DFT results

PET-OMat-S (machine-learned potential) run on Zr₄Ti₃Al₅V₄ (I4mm) finished: volume = 17.2 Å³ per atom
PET-OMAD-S (machine-learned potential) run on BaIn6Pb2 (P4/mmm) (remark: doubtful: it relaxed to a cell whose proportions differ from the given one's by over 8%) finished: shear modulus (Hill average) = 5.09 GPa, Young's modulus (Hill average) = 14.55 GPa, elastic constant C11 = 37.23 GPa, elastic constant C12 = 28.85 GPa, elastic constant C13 = 32.32 GPa, elastic constant C33 = 50.01 GPa